DFT results

Si4O5N2/Si(001) stack, Si atom (bonded to 1 H at 1.47 Å, 2 O at 1.65 to 1.67 Å and 1 N at 1.78 Å; bonded to the added H; 2.5 Å into the amorphous Si4O5N2 from the interface) at an O vacancy with added H (charge -1; 2.1 Å into the amorphous Si4O5N2 from the interface) in a stack | PBEsol ΔSCF on HSE06 geometries (remark: atoms' shifts narrowly missed their lab check; one small model of the interface; the frozen core made Si's shifts 12% too large in test molecules; includes this model's interface dipole) | BE(Si 2p) − mean BE(Si 2p inside defect-free Si): 2.80 eV | ΔE_init(Si 2p) relative to the mean binding energy inside the defect-free Si: 1.22 eV | Si 2p BE shift due to core-hole screening, relative to the mean line inside the Si in the absence of the defect: 1.58 eV